Calculated properties

Compound & Method & Remark & Adsorption energy from the free atom (negative if bound) [eV] \\
\hline
isolated Sn adatom on a 1T-ZrS$_{2}$ monolayer & HSE06+D3(BJ)//r²SCAN+rVV10 & the same calculation in r2SCAN+rVV10 missed its lab check on metal adatoms; the program warned about an electronic state; may depend on the cell and k-mesh & -2.391 \\
a single Ru adatom on monolayer MoTe2 & r²SCAN+rVV10 & this method missed its lab check on metal adatoms; the adatom is metastable, as it's lower once it enters or rearranges the surface & -2.692 \\
single Bi atom adsorbed on Os(0001) & r²SCAN+rVV10 & this method missed its lab check on metal adatoms & -4.402 \\
single Zn atom adsorbed on Ru(10$\bar{1}$0) & RPBE & the same calculation in r2SCAN+rVV10 missed its lab check on metal adatoms; the program warned about an electronic state; the slab's magnetism may be an artefact & -1.470 \\
single Co adatom on the Mo(110) surface alloy with 25 at.% Pb in the outermost layer & PBEsol & the same calculation in r2SCAN+rVV10 missed its lab check on metal adatoms; the adatom is metastable, as it's lower once it enters or rearranges the surface; the added element's arrangement is assumed & -4.659 \\
single Si atom adsorbed on Al(100) & r²SCAN+rVV10 & not checked against measurements & -4.636 \\
a single W adatom on monolayer WSe2 under 1.5% of biaxial tension & r²SCAN+rVV10 & this method missed its lab check on metal adatoms; the adatom is metastable, as it's lower once it enters or rearranges the surface & -1.254 \\
a single Bi adatom on bare GaAs(110) & r²SCAN+rVV10 & this method missed its lab check on metal adatoms & -1.774 \\